Calculated properties

compound & symmetry & system & functional & remark & result \\
\hline
ZnCr₂O₄ & I4₁/amd & point defect P_O, 1 in 16 & PBE & - & M_tot per cell 1 μB; largest single-site spin moment (m_max) 2.402 μB \\
powellite (CaMoO₄) & - & (001) surface, 5.7 Å film & PBE & - & ionization potential 7.1 eV \\
trigonal Te & - & (0001) surface, 10.0 Å film & PBEsol & - & average nearest-neighbour interatomic distance 2.814 Å; z_max − z_min of the slab's atomic positions 7.330 Å; separation of the closest pair of atoms 2.741 Å \\
Ta2NbV3N6 & P-6 & - & WC & doubtful: it includes the strain energy of another functional's geometry & heat of formation -1.3 eV per atom \\